DFT results

According to r2SCAN on r2SCAN+rVV10 geometries, a Zr atom (bonded to 4 N, and to 2 O of the surface) of intact adsorbed Zr(NEtMe)4 on ZrO<sub>2</sub>(-111) (monoclinic, hydroxylated, bridging OH at 4.5 nm⁻²) (at a coverage of 0.75/nm²) (remark: a bond of the surface opens) has a ground-state partial charge on Zr from Bader analysis of 2.47 e, a net Bader charge of the core-ionized zirconium atom, core-hole charge included of 2.37 e and a ΔN<sub>Bader</sub> of the adsorbate (core-hole state minus ground state, overestimates charge transfer) of 0.29. At the r2SCAN on r2SCAN+rVV10 geometries level, a Zr atom (in C9H17N2Zr; bonded to 2 N and 5 C, and to 2 O of the surface) of the adsorbed product of the step ZrCp(NMe2)3 → Zr(C5H5)(NMe2)2* + NMe2* on bare m-HfO<sub>2</sub>(-111) surface (at a coverage of 0.76/nm²) (remark: the product may have lower forms) shows a ground-state partial charge on Zr from Bader analysis of 2.33 e, a net Bader charge of the core-ionized zirconium atom, core-hole charge included of 2.21 e and a ΔN<sub>Bader</sub> of the adsorbate (core-hole state minus ground state, overestimates charge transfer) of 0.38. According to r²SCAN, Zr on W's site in W2C (P-31m) has a Bader charge on Zr of 1.64 e, a μ(Zr) of 0 Bohr magnetons, a defect relaxation volume of 4.9 Å3 and a nearest Zr–C separation of 2.19 Å. At the r²SCAN level, vacancy-mediated Zr diffusion in tantalum diboride (P6/mmm) (substituting for Ta, as a complex with a vacant Ta site) shows a Q<sub>Bader</sub>(Zr), lowest-energy state of 1.64 e, a μ(Zr) in the lowest-energy state of 0 Bohr magnetons, a ΔV<sub>rel</sub> (ground state) of -1.4 Å3, a nearest zirconium-boron separation in the lowest-energy state of 2.45 Å and a nearest zirconium-tantalum separation in the lowest-energy state of 3.10 Å. At the r²SCAN level, Zr<sub>V</sub> in divanadium nitride (P-31m) shows a Bader charge on Zr of 1.37 e, a μ(Zr) of 0 Bohr magnetons, a defect relaxation volume of 8.2 Å3 and a nearest Zr–N separation of 2.11 Å. At the r²SCAN level, an excess Zr atom in non-crystalline Mo<sub>2</sub>C (relaxation started from the biggest holes in the network, averaged over sites) (remark: a learned potential made the glass) shows a Bader charge of Zr at rest of 1.59 e, a Bader atomic volume of Zr in the relaxed resting position of 12.7 Å3, a magnetic moment of Zr at rest of 0 Bohr magnetons and a d<sub>NN</sub> of Zr at its relaxed site of 2.30 Å. According to r²SCAN, the Al<sub>La</sub>-Zr<sub>La</sub> associate in A-lanthanum sesquioxide (charge +1, atom: Zr with 6 O at 2.11 to 2.22 Å, part of the defect) has a ground-state q<sub>Bader</sub>(Zr) of 2.61 e. According to r2SCAN on r2SCAN+rVV10 geometries, a Zr atom (in C4H14N2OZr; bonded to O and 2 N, and to 3 O of the surface) of the adsorbed product of the step O-Zr(NMe2)3* + H2O → O-Zr(NMe2)2(OH)* + HNMe2 (earlier: Zr(NMe2)4 binds at O-H and loses NMe2 as HNMe2) on amorphous Ta<sub>2</sub>O<sub>5</sub> surface at a coverage of 4.7 OH per nm² (at a coverage of 0.79/nm²) (remark: one small patch, and a learned potential made the glass; the surface is metastable, as it has a lower form; one NMe2 had taken a further hydrogen beforehand, which the equation doesn't show; the product may have lower forms) has a ground-state partial charge on Zr from Bader analysis of 2.57 e, a net Bader charge of the core-ionized zirconium atom, core-hole charge included of 2.58 e and a ΔN<sub>Bader</sub> of the adsorbate (core-hole state minus ground state, overestimates charge transfer) of 0.37.